We ran DFT-r2SCAN on TlCoRhSe3 [P21/m, #11] and found that its principal component of the electric field gradient at the thallium site is 5.87 ×10²¹ V/m², its EFG asymmetry parameter η at the Tl site is 0.99, its principal component of the electric field gradient at the cobalt site is -4.54 ×10²¹ V/m², its EFG asymmetry parameter η at the Co site is 0.40, its abs(CQ) for Co is 46.1 MHz and its highest Co NQR frequency is 9.70 MHz.

When TaFe2Rh [P4/mmm, #123] is calculated with DFT-r2SCAN, the Ta 5d projected DOS at the Fermi level (states/eV per Ta atom) is 0.31, the Fe 3d projected DOS at the Fermi level (states/eV per Fe atom) is 0.75 and the Rh 4d projected DOS at the Fermi level (states/eV per Rh atom) is 0.27.

When YCr2Si2C [P4/mmm] is calculated with DFT-r2SCAN, the G is 106 GPa, the Young's modulus is 259 GPa, the Poisson ratio is 0.22, the theoretical density is 5.20 g cm⁻³, the K is 151 GPa and the A^U is 0.12.

When CaY3Ga2 [Pmc21, #26] is calculated with DFT-r2SCAN, the shortest Y–Ga bond length is 2.98 Å and the shortest Ca–Ga bond length is 3.15 Å.

When K6CdF8 [Fm-3m, #225] is calculated with DFT-r2SCAN, the Bader volume averaged over K sites is 19.5 Å³, the Bader volume averaged over Cd sites is 14.5 Å³ and the Bader volume averaged over F sites is 17.3 Å³.

When potassium fluorotitanate [P63mc, #186] is calculated with DFT-r2SCAN, the hole effective mass in the ab plane is 14 m_e and the effective mass of holes in the c direction is 12 m_e.

When Y2MgSn2 [P4/mbm, #127] is calculated with DFT-r2SCAN, the total DOS at the Fermi energy calculated with SOC is 0.30 per eV per atom.

We ran r2SCAN+rVV10 on HfSbTe [Immm] and found that its electronic DOS at the Fermi energy is 0.15 per eV per atom.